First-principles data

PBEsol predicts that the YNi2B2C(100) surface (space group I4/mmm, No. 139) (3.5 Å thick film) has a vacuum work function of 4.40 eV. HSE06 gives the La4SnSe3(100) surface (space group I4/mmm, No. 139) (15.4 Å thick film) a vacuum work function of 2.73 eV. MGGAC predicts that the VHf3NbC5(010) surface (space group Imm2, No. 44) (4.5 Å thick film) has a vacuum work function of 3.08 eV. rMS-RPBEl predicts that the Lu2BiO2(101) surface (space group I4/mmm, No. 139) (10.9 Å thick film) (remark: doubtful) has a vacuum work function of 2.39 eV. r2SCAN predicts that the SrNiIn4(110) surface (space group Cmcm, No. 63) (8.6 Å thick film) has a vacuum work function of 3.40 eV. HSE06 gives a (10-10)-oriented film of La3RhNi2Sn3 (≈13-Å-thick layer, indices in the ordered crystal's lattice basis) a vacuum work function of 2.70 eV. PBEsol predicts that the Mn2Rh3Ge(11-20) surface (space group P-3m1, No. 164) (6.4 Å thick film) has a vacuum work function of 4.75 eV. r2SCAN gives the (110) surface of BaScZn2 (space group P4/mmm) (5.0 Å film) a vacuum work function of 2.83 eV. HSE06 predicts that a free-standing 2D crystal of WSnS2Se2 (space group Cm, No. 8) (number of layers: 2) (remark: doubtful) has a vacuum work function of 5.97 eV. PBEsol predicts that the Hf2IrPd(001) surface (space group C2/m, No. 12) (6.6 Å thick film) has a vacuum work function of 4.54 eV. r2SCAN gives the (100) surface of orthorhombic CaVO3 (space group Pnma) (5.3 Å film) (remark: doubtful) a vacuum work function of 2.66 eV. r2SCAN predicts that a (100)-oriented film of YRu2GeSi (thickness of about 8 Å, with substitution of the outermost Ru by Co) (remark: doubtful) has a vacuum work function of 4.03 eV.